Computed values

PBEsol predicts that a neutral N vacancy (next to 3 Hf and 3 Zr) in HfZrMoN3 (P-6m2) (48-atom cell, from the pure elements) has a formation energy of 3.55 eV.
PET-MAD-S 1.6 (machine-learned potential) gives neutral antisite Ti on the Hf sublattice (Ti_{Hf}) in HfTiN (#156) (27-atom cell, from the pure elements) a formation energy of -0.18 eV.
PBEsol gives a neutral interstitial B atom (Bᵢ) in Hf₃MnIr₂ (#123) (24-atom cell, from the pure elements) a formation energy of 0.34 eV.
r2SCAN+SOC predicts that a neutral H interstitial in NbCuAl (I4mm) (27-atom cell, from the pure elements) has a formation energy of 0.03 eV.